{"compound": "Ru(0001) (clean surface)", "system": "tricarbonyl(trimethylenemethane)ruthenium adsorbed on a full inhibitor layer of 1,3-dimethylimidazol-2-ylidene (bound by IMe → C5H7N2* + ½ H2; 3.8 per nm²), 1.57 nm² cell, gas at 10 Pa", "method": "transition-state theory on optB88-vdW//r²SCAN+rVV10", "remark": "not checked against measurements; with estimated vibrations", "log10 of the equilibrium fractional coverage of the molecular (non-dissociated) precursor state at 250 °C, ignoring its reactions": -8.3}
{"compound": "pair of neutral Tc and Bi atoms in vacuum", "system": "lowest electronic state found, spin-unrestricted", "method": "scalar-relativistic r²SCAN", "remark": "spin-contaminated, so the true ground state's may differ", "net unpaired electron count at an internuclear distance of 0.5 Å": 0.00, "net unpaired electron count at an internuclear distance of 2 Å": 2, "net unpaired electron count at an internuclear distance of 2.2 Å": 4, "net unpaired electron count at an internuclear distance of 2.4 Å": 4}
{"compound": "amorphous SiO2 with 4.1 OH groups/nm²", "system": "C atom (in a molecule with no bond to the surface; bonded to 2 C and Si) of intact adsorbed SiPh(OMe)3, coverage 0.69 per nm²", "method": "PBEsol ΔSCF on r²SCAN+rVV10 geometries", "remark": "not checked against measurements; one small patch, and a learned potential made the glass; the surface is metastable, as it has a lower form", "core-level C 1s binding-energy shift (relative to C bonded to 2 C and Si in gaseous SiPh(OMe)3) [eV]": -0.24}
{"compound": "InGaZnO4 (amorphous, low density, 4.75 g/cm³)", "system": "Ga atom (bonded to 4 O; 3.59 Å from the defect) at an O vacancy holding two H (charge 0; as two H on metals; the missing O was bonded to 2 In, 1 Ga and 1 Zn; nearest metals In at 2.0 Å, Ga at 2.3 Å, In at 2.5 Å, Zn at 2.5 Å and Zn at 3.4 Å)", "method": "r²SCAN", "remark": "such values missed their lab check; a learned potential made the glass", "⁷¹Ga QCC (C_Q) [MHz]": 22.9, "quadrupolar asymmetry": 0.44}
{"compound": "amorphous HfO2 with 6.7 OH/nm²", "system": "reaction O-H* + Hf(MeCp)2Me(OMe) → O-Hf(MeCp)2Me* + MeOH (Hf(MeCp)2Me(OMe) = methoxo(methyl)bis(methylcyclopentadienyl)hafnium) at a full inhibitor layer of (dimethylamino)trimethylsilane (bound by SiMe3(NMe2) + H* → SiC3H9* + C2H7N; 2.5 per nm²), less one molecule per cell,, 1.19 nm² cell, gas at 10 Pa", "method": "transition-state theory on HSE06-D3(BJ)//r²SCAN+rVV10", "remark": "not checked against measurements; one patch of a glass that a learned potential made; with estimated vibrations", "base-10 logarithm of the unimolecular rate constant from the adsorbed state in s⁻¹ at 250 °C": -5.8}
{"compound": "amorphous Si3N4 with 4.3 F and 4.3 NH per nm²", "system": "etch step (*N)SiF3 + HF(g) + HF(g) → *NH + HF(g) + SiF4(g) (HF breaking the last Si-N back bond, with a second HF as the proton's relay; once the site has reacted with 2 HF), at the Si that starts bonded to F at 1.57, F at 1.57, F at 1.58 and N at 1.68 Å, whose 1.68 Å bond breaks, 1.16 nm² cell", "method": "r²SCAN+rVV10", "remark": "a lower adsorbed state, with the proton already passed, may exist; one patch of a glass that a learned potential made; one site of one small amorphous model; the reference surface relaxed to a lower form; the surface is metastable, as it has a lower form", "ZPE(TS) − ZPE(adsorbed reactant) [eV]": -0.05, "E_coads(with ZPE) − E_coads(without ZPE) for both molecules before reaction [eV]": 0.14}
{"compound": "alpha-Al2O3", "space_group": "R-3c", "system": "Pd substituting for Al, net spin 0 μB at charge +1 and 1 μB at charge 0", "method": "DD-r²SCAN + one-dimensional multiphonon theory with HSE06 coupling", "remark": "such values missed their lab check badly, and real capture can be far faster", "hole capture cross section by direct multiphonon emission at room temperature for the defect in charge state 0 [cm²]": 3.1e-24}
{"compound": "4H-SiC", "space_group": "P63mc", "system": "Ir substituting for Si, 4H polytype, hexagonal (h) Si site, charge +1, no free-carrier scattering, 1e20 defects/cm³", "method": "r²SCAN + T-matrix and Boltzmann transport", "remark": "this method missed its lab check on dopants that give free carriers", "average mass-only phonon-defect scattering rate at 2 THz [ns⁻¹]": 4.0, "average mass-only phonon-defect scattering rate at 3 THz [ns⁻¹]": 50, "average mass-only phonon-defect scattering rate at 4 THz [ns⁻¹]": 730, "average mass-only phonon-defect scattering rate at 6 THz [ns⁻¹]": 140, "average mass-only phonon-defect scattering rate at 8 THz [ns⁻¹]": 63, "average mass-only phonon-defect scattering rate at 12 THz [ns⁻¹]": 68}
{"compound": "Cu(111) (clean surface)", "system": "reaction Hf(NMe2)4 → C8H23HfN4* + H* (by C-H scission; Hf(NMe2)4 = tetrakis(dimethylamido)hafnium) at a full inhibitor layer of methanesulfonic acid (bound by MeSO3H → CH3SO3* + ½ H2; 5.4 per nm²), less one molecule per cell,, 1.48 nm² cell", "method": "r²SCAN+rVV10", "remark": "not checked against measurements; the inhibitors move aside, over an unknown barrier; the reference layer relaxed to a lower form", "reaction energy from the separated reactants to the adsorbed products [eV]": -1.76}
{"compound": "clean molybdenum (110) surface", "system": "reaction Cl* + SiMe3* → SiMe3Cl (ligand's removal by a reducing agent's fragment; following SiMe3Cl → SiMe3* + Cl*; the grafted Si is bonded to three Mo of the surface), 1.12 nm² cell", "method": "transition-state theory on rev-vdW-DF2//r²SCAN+rVV10", "remark": "not checked against measurements; the products lie above the transition state", "log10 k (k in s⁻¹) at 100 °C": -15.1, "log10 k (k in s⁻¹) at 200 °C": -8.9, "log10 k (k in s⁻¹) at 300 °C": -4.9, "log10 k (k in s⁻¹) at 400 °C": -2.0}
{"compound": "amorphous In-Ga-Zn oxide (In:Ga:Zn = 1:2:1)", "system": "O atom (bonded to 3 In and 1 Ga at 1.95 to 2.22 Å), defect-free, quenched sample 3", "method": "r²SCAN", "remark": "such values missed their lab check; a learned potential made the glass", "electric quadrupole coupling constant C_Q of the O-17 nucleus [MHz]": 1.58, "quadrupolar asymmetry": 0.34}
{"compound": "a 3-atom Rh cluster on Al(111)", "system": "lowest form found, including any reaction with the surface", "method": "GGA-PBEsol", "remark": "the same calculation in r2SCAN+rVV10 missed its lab check; may include a change of the surface itself; it reacts with the surface, and a lower structure may well be missing", "binding energy per atom relative to isolated adatoms (positive = bound) [eV]": 0.97, "E_f/atom, referenced to the bulk metal [eV]": -0.73, "mean adsorption energy per atom relative to free atoms (positive = exothermic) [eV]": 7.41}
{"compound": "W(110) (clean surface)", "system": "reaction butanal → C4H7O* + H* (by C-H scission), 1.13 nm² cell", "method": "rev-vdW-DF2//r²SCAN+rVV10", "remark": "not checked against measurements", "annealed-surface reaction energy, separated reactants to adsorbed products [eV]": -2.65}
{"compound": "Si(100)-(2×1):OH,H (1 OH + 1 H per dimer, all OH on one side of the row)", "system": "reaction O-H* + ZrCl4 → O-ZrCl3* + HCl (first ligand exchange), 1.18 nm² cell", "method": "r²SCAN+rVV10", "remark": "not checked against measurements", "pre-reaction adsorption energy (negative = energetically favorable) [eV]": -1.26, "reaction energy with reactants and products at infinite separation [eV]": -0.50, "net energy change for adsorption plus surface reaction, starting from separated reactants and excluding product desorption [eV]": -0.71, "E_des of the gas-phase product [eV]": 0.21}
{"compound": "an O vacancy in amorphous In-Ga-Zn oxide (In:Ga:Zn = 3:1:1)", "system": "168-atom sample no. 4", "method": "HISS + transition-state theory with r²SCAN prefactors", "remark": "a learned potential made the glass; not checked against measurements; the highest saddle's energy is only estimated", "log10 of the effective defect diffusivity in cm²/s at 100 °C, Fermi level at the conduction band minimum, including trapping at charge 0": -18.5, "log10 of the effective defect diffusivity in cm²/s at 200 °C, Fermi level at the conduction band minimum, including trapping at charge 0": -14.8, "log10 of the effective defect diffusivity in cm²/s at 300 °C, Fermi level at the conduction band minimum, including trapping at charge 0": -12.4, "log10 of the effective defect diffusivity in cm²/s at 400 °C, Fermi level at the conduction band minimum, including trapping at charge 0": -10.7}
{"compound": "wurtzite AlN", "system": "complex of Ga substituting for Al and a missing N atom, in its lowest form at each charge", "method": "HSE06", "remark": "not checked against measurements", "CTL (+1/0) referenced to the valence band edge, cell volume changed hydrostatically by -1.5% [eV]": 4.077, "CTL (+1/0) referenced to the valence band edge, cell volume changed hydrostatically by +1.5% [eV]": 4.072, "thermodynamic transition level ε(+1/0) relative to the valence band maximum under -2% biaxial strain in the (001) plane [eV]": 4.194, "thermodynamic transition level ε(+1/0) relative to the valence band maximum under +2% biaxial strain in the (001) plane [eV]": 3.822, "(+1/0) charge transition level above the VBM at -1% strain under uniaxial stress along [100], most favorable defect orientation [eV]": 4.086, "(+1/0) charge transition level above the VBM at +1% strain under uniaxial stress along [100], most favorable defect orientation [eV]": 4.013}